Simulation summary

compound & case & functional & density of electronic states g(E) within roughly 0.4 eV on either side of the Fermi level [states/eV per atom] \\
\hline
L21 TiCu2Al & Cu-site Pt (Pt(Cu)), 1 in 16 & DFT (PBEsol) & 0.442 \\